ThOs2P2 in No. 139; r²SCAN+rVV10; magnetic moment 0.00 μB/atom
NbPt2 in No. 71; DFT (r2SCAN); magnetic moment 0.00 μB/atom